First-principles data

* amorphous indium gallium oxide with an atomic In:Ga ratio of 1:2, Ga atom (bonded to 4 O; 3.09 Å from the defect) at an O vacancy holding one H (charge -1; as H on metal; the missing O was bonded to 3 Ga; nearest metals Ga at 1.9 Å, Ga at 2.1 Å, Ga at 2.4 Å, Ga at 2.7 Å and Ga at 3.4 Å): DFT (r2SCAN) (remark: such values missed their lab check; a learned potential made the glass; it may ionize in a larger cell; metals trap two of the electrons, and in HSE06 such forms are almost never as stable as charge +1) C_Q(⁷¹Ga) 21.3 MHz, ηQ 0.61
* amorphous gallium zinc oxide with an atomic Ga:Zn ratio of 2:1, Ga atom (bonded to 4 O at 1.79 to 1.91 Å) (the lower in coupling of 2 such), defect-free, quenched sample 7: r2SCAN with semicore states (remark: such values missed their lab check; a learned potential made the glass) C_Q(⁷¹Ga) -20.5 MHz